The (11-20) surface of MgLa2HfO6 in R-3 (11.4 Å film) was studied in HSE06, where its calculated band gap equals 5.2 eV.
Within HSE06, the (110) tetragonal Zr2Ag3 surface in I4/mmm, tetragonal (slab thickness = 4.7 Å) is found to have a calculated band gap of 0.0 eV.
Within PBEsol, tetragonal AgCu3 in P4/mmm, tetragonal is found to have a calculated band gap of 0.0 eV.
triclinic AgAuHgO4 in P-1, triclinic was studied in PBEsol, where its calculated band gap equals 0.6 eV.
the (010) orthorhombic Mg2PtPd3 surface in Cmmm, orthorhombic (slab thickness = 18.2 Å) was studied in HSE06, where its calculated band gap equals 0.0 eV.
Within HSE06, Ba2MgF6 in I4/mmm is found to have a calculated band gap of 9.1 eV.
Within r²SCAN, the (110) cubic IrPdCuGa surface in F-43m, cubic (slab thickness = 4.2 Å) is found to have a calculated band gap of 0.0 eV.
The (100) surface of RbSrSb in P4/nmm (8.4 Å film) was studied in LDA, where its calculated band gap equals 0.5 eV.